We ran rev-vdW-DF2//r2SCAN+rVV10 on the etch step (*Si)SiHF2 + HCl(g) → *SiH + SiHClF2(g) (HCl breaking the last Si-Si back bond) on hydrogen-terminated silicon (111) with one Si-H bond per top-layer atom (1.15 nm² surface cell) (remark: not checked against measurements) and found that its adsorption energy before reaction (negative if bound) is -0.20 eV, its reaction energy (from the separated reactants to the separated products) is -0.74 eV, its reaction energy (from the separated reactants to the adsorbed products, before desorption) is -0.93 eV and its desorption energy of the gaseous product is 0.19 eV.